GaSc2AlN4 (space group Pm) by PET-OMat-S (machine-learned potential) (remark: doubtful: the cell and its end members may not have kept one structure) => energy of mixing from GaAl3N4 and GaSc3N4 in the Pm structure 62.08 meV/atom